Simulation summary

GeSnSTe (R3m, no. 160) was studied in mBJ, where its calculated band gap Eg equals 0.7 eV.